First-principles data

| compound | functional | spacing [Å] |
|---|---|---|
| valentinite-type Sb2O3(100) with a Ru(0001) overlayer | r2SCAN+rVV10 | 2.16 |
| Ir(001) on Al2O3(0001) (corundum structure) | r2SCAN+rVV10 | 1.96 |